First-principles data

Ba3SrO4 (space group Pm-3m, no. 221), mobile holes (h⁺) by HSE06+SOC → peak thermoelectric power factor per relaxation time at room temperature 26 ×10¹⁰ W/(m K² s), peak thermoelectric power factor per relaxation time at 600 K 65 ×10¹⁰ W/(m K² s), peak thermoelectric power factor per relaxation time at 900 K 100 ×10¹⁰ W/(m K² s)
scheelite-type ZrGeO4 by r2SCAN meta-GGA → mean coefficient of linear thermal expansion at 1000 K 6.7 10⁻⁶/K, mean coefficient of linear thermal expansion at 1300 K 6.8 10⁻⁶/K
La2CrO6 (space group C2/c, no. 15) by r2SCAN meta-GGA → static k value 16.9
KLi6TaO6 (space group R-3m), holes by r2SCAN+SOC → S (900 K, doping 1e+18 cm⁻³) 803 μV K⁻¹, S (900 K, doping 1e+19 cm⁻³) 604 μV K⁻¹, S (900 K, doping 1e+20 cm⁻³) 409 μV K⁻¹, S (900 K, doping 1e+21 cm⁻³) 231 μV K⁻¹